1. Ir(MeCp)(cod) adsorbed on Ir(111) precovered with 5.6 NH per nm², 1.61 nm² cell, cod: 1,5-cyclooctadiene: rev-vdW-DF2 (remark: the layer has a lower arrangement that the search missed; the search may have missed a lower arrangement of the layer) longest Ir-C bond length within the adsorbate 2.30 Å, longest C-C bond length within the adsorbate 1.54 Å